DFT results

When CdHg2MnS4 (Cm) is calculated with HSE06 (remark: not the ground state), the average Mn-site bond length (4 nearest neighbors) is 2.457 Å.